First-principles data

| formula | symmetry | case | theory | remark | highest-frequency Γ mode without LO–TO splitting [cm-1] |
|---|---|---|---|---|---|
| CdHg$_5$S$_2$Se$_4$ | P1 | - | r2SCAN meta-GGA | without LO-TO splitting | 263 |
| CsF$_4$TlZn | I4mm | +3% uniaxial deformation along [001] | r2SCAN meta-GGA | without LO-TO splitting | 389 |
| As4Te3 | R-3m | at 1.5 GPa | rVV10 | without LO-TO splitting | 216 |
| CaCrMnP$_2$ | I-4m2 | +1.5% biaxial strain parallel to (100) | r2SCAN meta-GGA | doubtful; without LO-TO splitting | 380 |